As measured, CrTe3 (P21/c) has a band gap of 0.9 eV (monolayer, film, approximate, MBE-grown). HSE06 gives chromium tritelluride (CrTe<sub>3</sub>) [P2<sub>1</sub>/c, monoclinic] a calculated E<sub>g</sub> (direct) of 0.90 eV and a calculated fundamental gap including spin–orbit effects of 0.85 eV.